Calculated properties

Formula  Symmetry  Theory  Volume [Å³/atom]
BiSbSe4  P1  r2SCAN+rVV10  28.5